Computed values

1. cubic In2NiPd (space group Fm-3m, No. 225), neutral antisite Pd on the Ni sublattice, periodic cell with 32 atoms: N12 D(E) averaged from about 0.4 eV below to about 0.4 eV above EF 0.414 states/eV per atom
2. rhombohedral InRuZr6 (space group R-3, No. 148): r2SCAN meta-GGA D(E) averaged from about 0.4 eV below to about 0.4 eV above EF 0.920 states/eV per atom
3. tetragonal ordered Ni5Al0.5Ga0.5As (space group I4/mmm, No. 139): DFT (PBEsol) D(E) averaged from about 0.4 eV below to about 0.4 eV above EF 0.412 states/eV per atom, shear modulus (VRH average) 87.68 GPa, modulus of elasticity (Hill average) 228.6 GPa, highest Γ-point phonon frequency of the simulation cell 347.0 1/cm, mixing energy relative to Ni5GaAs and Ni5AlAs in the P4/mmm structure 0.798 meV per atom, Poisson's ratio from the Hill-averaged bulk and shear moduli 0.304
4. orthorhombic Co2TiB4 (space group Immm, No. 71), neutral B vacancy (3-fold site), periodic cell with 35 atoms: MS-B86bl D(E) averaged from about 0.4 eV below to about 0.4 eV above EF 0.491 states/eV per atom
5. monoclinic ordered In0.6Ga0.4Te (space group C2/m, No. 12): BEEF-vdW D(E) averaged from about 0.4 eV below to about 0.4 eV above EF 0.425 states/eV per atom
6. tetragonal AlPt3 (space group P4/mbm, No. 127): GAM D(E) averaged from about 0.4 eV below to about 0.4 eV above EF 0.591 states/eV per atom
7. Mg2YCu9 (space group R-3m): DFT-LDA D(E) averaged from about 0.4 eV below to about 0.4 eV above EF 0.431 states/eV per atom
8. Cu3Au-type Cu3Pd: r2SCAN+SOC D(E) averaged from about 0.4 eV below to about 0.4 eV above EF 0.364 states/eV per atom
9. trigonal Cu4NiCo3 (space group P3m1, No. 156), Co-site Mn (site 1 of 3), 16.7% Mn-doped: rMS-RPBEl D(E) averaged from about 0.4 eV below to about 0.4 eV above EF 0.734 states/eV per atom, spin polarization around the Fermi energy -46.25 %, total magnetic moment per cell 13.16 μB, maximum atom-resolved spin moment 2.861 μB
10. tetragonal Ni2LiP2 (space group I4/mmm, No. 139), Li-site Cd, 1/5 substitution: rMGGAC D(E) averaged from about 0.4 eV below to about 0.4 eV above EF 0.474 states/eV per atom
11. tetragonal Al5RuMo2 (space group P4/mmm, No. 123): HSE12s D(E) averaged from about 0.4 eV below to about 0.4 eV above EF 0.477 states/eV per atom
12. Ba2AuCuAs2 (space group P-6m2), Pb substituting for Cu, 1 in 4: HSE06 hybrid DFT D(E) averaged from about 0.4 eV below to about 0.4 eV above EF 0.159 states/eV per atom